First-principles data

Formula, System, Theory, Minimum bond length from adsorbed-species aluminum to surface cobalt [Å], Shortest adsorbate-surface Al-Al bond length [Å], Minimum bond length from adsorbed-species hydrogen to surface cobalt [Å], Adsorbate Al–C bond length [Å], Adsorbate Al–H bond length [Å]
AlH(CH3)2 on Al/Co-terminated CoAl(110) in the presence of preadsorbed chlorine (6.6 × 10¹⁴ atoms/cm²), 0.91 nm² surface supercell, rev-vdW-DF2, 2.74, 3.12, 1.54, 1.97, 1.86